With r2SCAN+rVV10, we obtain for the orthorhombic scandium monogermanide (010)/orthorhombic zinc orthostannate (001) [spinel (100)] interface (remark: this method failed a lab check: work of separation) a W$_{sep}$ of 2.29 J m-2.

With r2SCAN+rVV10, we obtain for the bcc sodium (110)/L10 NbIr (101) interface a W$_{sep}$ of 1.42 J m-2, a closest atomic contact across the interface of 3.01 Å and a contact potential difference Φ(Na) − Φ(NbIr) of -1.30 eV.

With r2SCAN+rVV10, we obtain for the fcc copper (111)/trigonal calcium iodide (0001) interface (remark: this method failed a lab check: work of separation) a W$_{sep}$ of 0.362 J m-2.

With r2SCAN+rVV10, we obtain for the orthorhombic yttrium fluoride (010)/cubic copper niobium sulfide (110) interface a W$_{sep}$ of 0.470 J m-2, a closest atomic contact across the interface of 2.00 Å and an interface dipole potential of -0.262 eV.

Calculations on the trigonal dititanium oxide (0001)/trigonal AgScSe$_2$ (0001) interface with r2SCAN+rVV10 (remark: this method failed a lab check: work of separation) yield a W$_{sep}$ of 1.80 J m-2.

Calculations on the fcc copper (100)/hexagonal SrAs (10$\bar{1}$0) interface with r2SCAN+rVV10 (remark: this method failed a lab check: work of separation) yield a W$_{sep}$ of 1.73 J m-2.

Calculations on Fm-3m PbS(110) on Fd-3m La2Hf2O7(110) with r2SCAN+rVV10 yield a W$_{sep}$ of 0.549 J m-2, a closest atomic contact across the interface of 2.26 Å and an interface dipole potential of 0.319 eV.

With r2SCAN+rVV10, we obtain for the fcc platinum (110)/rhombohedral LaCuO$_3$ (10$\bar{1}$4) interface a W$_{sep}$ of 2.44 J m-2, a closest atomic contact across the interface of 1.95 Å and a contact potential difference Φ(Pt) − Φ(LaCuO$_3$) of -0.479 eV.

Calculations on the β-Ba$_2$TiO$_4$ (001)/tetragonal barium triselenide (100) interface with r2SCAN+rVV10 yield a W$_{sep}$ of 0.783 J m-2, a closest atomic contact across the interface of 2.58 Å and an interface dipole potential of -2.42 eV.

Calculations on the pyrochlore lanthanum zirconate (110)/chalcopyrite copper aluminum ditelluride (110) interface with r2SCAN+rVV10 yield a W$_{sep}$ of 0.599 J m-2, a closest atomic contact across the interface of 1.73 Å and an interface dipole potential of -1.16 eV.

With r2SCAN+rVV10, we obtain for the tetragonal PdHg (110)/monoclinic alumina (100) interface (remark: this method failed a lab check: work of separation) a W$_{sep}$ of 0.512 J m-2.

Calculations on the trigonal tantalum hemicarbide (0001)/orthorhombic nickel monosilicide (001) interface, coincidence cell 3 with r2SCAN+rVV10 yield a W$_{sep}$ of 4.41 J m-2, a closest atomic contact across the interface of 2.48 Å and a contact potential difference Φ(Ta$_2$C) − Φ(NiSi) of 0.458 eV.

With r2SCAN+rVV10, we obtain for the trigonal BaMg$_2$As$_2$ (0001)/tetragonal praseodymium oxytelluride (103) interface a W$_{sep}$ of 1.06 J m-2, a closest atomic contact across the interface of 1.91 Å and an interface dipole potential of 0.263 eV.

With r2SCAN+rVV10, we obtain for the tetragonal molybdenum dioxide (100)/tetragonal praseodymium oxyiodide (001) interface (remark: this method failed a lab check: work of separation) a W$_{sep}$ of 0.176 J m-2.

With r2SCAN+rVV10, we obtain for the hexagonal silver cobalt oxide (10$\bar{1}$0)/tetragonal InGaAs$_2$ (100) [zincblende (110)] interface a W$_{sep}$ of 0.992 J m-2, a closest atomic contact across the interface of 1.94 Å and an interface dipole potential of 0.0874 eV.

With r2SCAN+rVV10, we obtain for the CsCl-type HoHg (110)/cubic TbHg (110) interface a W$_{sep}$ of 2.38 J m-2, a closest atomic contact across the interface of 3.20 Å and a contact potential difference Φ(HoHg) − Φ(TbHg) of 0.0684 eV.